Simulation summary

At the transition-state theory on ωB97M-V//r2SCAN+rVV10 level, the reaction O-[C3H9Si]* + MoO2Cl2 → O-MoO2Cl* + [C3H9Si]Cl at a full inhibitor layer of (diethylamino)trimethylsilane (bound by SiMe3(NEt2) + H* → SiC3H9* + C4H11N; 2.8 per nm²), less one molecule per cell, on amorphous SiO2 with 4.1 OH per nm² (1.45 nm² cell, gas at 10 Pa) (remark: not checked against measurements; one patch of a glass that a learned potential made; the slab has a lower form; with estimated vibrations) shows a log10(net TOF / s⁻¹) at 250 °C, without competing reactions of -8.4, a log10(net TOF / s⁻¹) at 400 °C, without competing reactions of -6.6 and a log10(net TOF / s⁻¹) at 550 °C, without competing reactions of -5.4. According to transition-state theory on rev-vdW-DF2//r2SCAN+rVV10, the reaction [C5H9O2]* + HfCp(NMe2)3 → NMe2* + [C5H9O2]Hf(C5H5)(NMe2)2 (HfCp(NMe2)3 = (cyclopentadienyl)tris(dimethylamido)hafnium) at a full inhibitor layer of pivalic acid (bound by tBuCOOH + NH2* → C5H9O2* + NH3; 3.4 per nm²) on amorphous Si3N4 with 4.3 NH2 and 4.3 NH per nm² (1.16 nm² cell, gas at 10 Pa) (remark: not checked against measurements; from a constrained structure, not a true saddle; its edge-sharing tetrahedra may be unusually reactive; one patch of a glass that a learned potential made; other bonds change too; the final products' energy is unknown; the slab has a lower form; with estimated vibrations) has a log10(net TOF / s⁻¹) at 150 °C, without competing reactions of -76.9, a log10(net TOF / s⁻¹) at 250 °C, without competing reactions of -63.0 and a log10(net TOF / s⁻¹) at 350 °C, without competing reactions of -53.6. At the transition-state theory on r2SCAN+rVV10 level, the reaction RuCp2 → C10H9Ru* + H* (by C-H scission; RuCp2 = bis(cyclopentadienyl)ruthenium) on bare Mo(110) (1.12 nm² cell, gas at 10 Pa) (remark: this method missed its lab check on sticking probabilities; assumes that the H is carried off; crowded by its periodic images; the adsorbed molecule has a nearly broken bond) shows a log10(net TOF / s⁻¹) at 150 °C, without competing reactions of 4.2, a log10(net TOF / s⁻¹) at 250 °C, without competing reactions of 4.2, a log10(net TOF / s⁻¹) at 350 °C, without competing reactions of 4.1 and a log10(net TOF / s⁻¹) at 450 °C, without competing reactions of 4.1. At the transition-state theory on r2SCAN+rVV10 level, the reaction MoO2Cl2 → MoO2Cl* + Cl* at a full inhibitor layer of thiophene (bound by thiophene → C4H3S* + ½ H2; 3.9 per nm²), less one molecule per cell, on bare TiN(100) slab (1.78 nm² cell, gas at 10 Pa) (remark: not checked against measurements; its electronic state is in doubt; the inhibitors move aside, over an unknown barrier; the product can fall back, so it assumes a further step that takes 1 s; with estimated vibrations) shows a log10(net TOF / s⁻¹) at 250 °C, without competing reactions of -2.7, a log10(net TOF / s⁻¹) at 400 °C, without competing reactions of -1.9 and a log10(net TOF / s⁻¹) at 550 °C, without competing reactions of -1.3. According to transition-state theory on optB88-vdW//r2SCAN+rVV10, the reaction O-H* + Mo(MeCp)(CO)2(NO) → O-Mo(CO)2(NO)* + MeCpH (Mo(MeCp)(CO)2(NO) = dicarbonyl(methylcyclopentadienyl)(nitrosyl)molybdenum) at a full inhibitor layer of acetic acid (bound by AcOH + OH* → C2H3O2* + H2O; 5.4 per nm²), less one molecule per cell, on amorphous Al2O3 surface with an OH density of 7.2 nm⁻² (1.11 nm² cell, gas at 10 Pa) (remark: not checked against measurements; a higher saddle may lie on the way; an unconfirmed saddle; one patch of a glass that a learned potential made; the reference layer relaxed to a lower form; the slab has a lower form; with estimated vibrations) has a log10(net TOF / s⁻¹) at 150 °C, without competing reactions of -22.7, a log10(net TOF / s⁻¹) at 250 °C, without competing reactions of -18.8 and a log10(net TOF / s⁻¹) at 350 °C, without competing reactions of -16.1. At the transition-state theory on HSE06-D3(BJ)//r2SCAN+rVV10 level, the reaction [C4H9S]* + MoO2Cl2 → Cl* + [C4H9S]MoO2Cl at a full inhibitor layer of butanethiol (bound by BuSH + OH* → C4H9S* + H2O; 3.1 per nm²), less one molecule per cell, on amorphous Ta2O5 surface with an OH density of 4.7 nm⁻² (1.27 nm² cell, gas at 10 Pa) (remark: not checked against measurements; one patch of a glass that a learned potential made; the slab has a lower form; with estimated vibrations) shows a log10(net TOF / s⁻¹) at 250 °C, without competing reactions of 4.2, a log10(net TOF / s⁻¹) at 400 °C, without competing reactions of 3.9 and a log10(net TOF / s⁻¹) at 550 °C, without competing reactions of 3.3. At the transition-state theory on optB88-vdW//r2SCAN+rVV10 level, the reaction TiCl4 → TiCl3* + Cl* at a full inhibitor layer of aniline (bound by aniline → C6H6N* + ½ H2; 1.9 per nm²) on clean Ru(0001) (1.57 nm² cell, gas at 10 Pa) (remark: not checked against measurements; the product can fall back, so it assumes a further step that takes 1 s; with estimated vibrations) shows a log10(net TOF / s⁻¹) at 150 °C, without competing reactions of 1.1, a log10(net TOF / s⁻¹) at 250 °C, without competing reactions of 1.1 and a log10(net TOF / s⁻¹) at 350 °C, without competing reactions of 1.1. According to transition-state theory on optB88-vdW//r2SCAN+rVV10, the reaction Ru(dmpd)2 → C14H21Ru* + H* (by C-H scission; Ru(dmpd)2 = bis(2,4-dimethylpentadienyl)ruthenium) on OH-terminated a-WO3 (4.1 OH/nm²) as a model for tungsten native oxide (1.46 nm² cell, gas at 10 Pa) (remark: r2SCAN+rVV10 missed its lab check on sticking probabilities; a higher saddle may lie on the way; a structure isn't fully relaxed; an unconfirmed saddle; an upper limit; one patch of a glass that a learned potential made; the product can fall back, so it assumes a further step that takes 1 s; with estimated vibrations) has a log10(net TOF / s⁻¹) at 150 °C, without competing reactions of -18.6, a log10(net TOF / s⁻¹) at 250 °C, without competing reactions of -17.2, a log10(net TOF / s⁻¹) at 350 °C, without competing reactions of -16.6 and a log10(net TOF / s⁻¹) at 450 °C, without competing reactions of -16.2. At the transition-state theory on rev-vdW-DF2//r2SCAN+rVV10 level, the reaction Hf(NMe2)4 → HfC8H24N4(H)* (in which the surface's O-H bond parts, with what it took from the surface in brackets; Hf(NMe2)4 = tetrakis(dimethylamido)hafnium) at a full inhibitor layer of bis(dimethylamino)dimethylsilane (bound by SiMe2(NMe2)2 + H* → SiC4H12N* + C2H7N; 1.7 per nm²) on amorphous HfO2 surface with an OH density of 6.7 nm⁻² (1.19 nm² cell, gas at 10 Pa) (remark: not checked against measurements; a product has no bond to the surface, and might desorb; one patch of a glass that a learned potential made; the product can fall back, so it assumes a further step that takes 1 s; with estimated vibrations) shows a log10(net TOF / s⁻¹) at 150 °C, without competing reactions of -21.6, a log10(net TOF / s⁻¹) at 250 °C, without competing reactions of -21.5 and a log10(net TOF / s⁻¹) at 350 °C, without competing reactions of -21.4. According to transition-state theory on optB88-vdW//r2SCAN+rVV10, the reaction Ru(EtCp)2 → C14H17Ru* + H* (by C-H scission; Ru(EtCp)2 = bis(ethylcyclopentadienyl)ruthenium) at a full inhibitor layer of butanal (bound by butanal → C4H7O* + ½ H2; 4.0 per nm²), less one molecule per cell, on clean W(110) (1.48 nm² cell, gas at 10 Pa) (remark: not checked against measurements; assumes that the H is carried off; with estimated vibrations) has a log10(net TOF / s⁻¹) at 150 °C, without competing reactions of 3.7, a log10(net TOF / s⁻¹) at 250 °C, without competing reactions of 2.8 and a log10(net TOF / s⁻¹) at 350 °C, without competing reactions of 2.1. At the transition-state theory on ωB97M-V//r2SCAN+rVV10 level, the reaction [C4H9O3P]H* + MoO2Cl2 → [C4H9O3P]MoO2Cl* + HCl at a full inhibitor layer of butylphosphonic acid (bound by BuPO3H2 + OH* → PC4H10O3* + H2O; 3.4 per nm²) on amorphous TiO2 surface with an OH density of 4.1 nm⁻² (1.46 nm² cell, gas at 10 Pa) (remark: not checked against measurements; a chelated product may be lower; from a constrained structure, not a true saddle; one patch of a glass that a learned potential made; the products lie above the transition state; the separated products may be too high; with estimated vibrations) shows a log10(net TOF / s⁻¹) at 250 °C, without competing reactions of -1.3, a log10(net TOF / s⁻¹) at 400 °C, without competing reactions of -0.5 and a log10(net TOF / s⁻¹) at 550 °C, without competing reactions of -0.1. At the transition-state theory on optB88-vdW//r2SCAN+rVV10 level, the reaction [C4H9S]* + HfCp(NMe2)3 → NMe2* + [C4H9S]Hf(C5H5)(NMe2)2* (HfCp(NMe2)3 = (cyclopentadienyl)tris(dimethylamido)hafnium) at a full inhibitor layer of diethyl sulfide (bound by Et2S → C4H9S* + ½ H2; 2.7 per nm²) on bare Cu(111) (1.48 nm² cell, gas at 10 Pa) (remark: not checked against measurements; an unconfirmed saddle; the product can fall back, so it assumes a further step that takes 1 s; with estimated vibrations) shows a log10(net TOF / s⁻¹) at 150 °C, without competing reactions of -23.8, a log10(net TOF / s⁻¹) at 250 °C, without competing reactions of -22.3 and a log10(net TOF / s⁻¹) at 350 °C, without competing reactions of -21.1.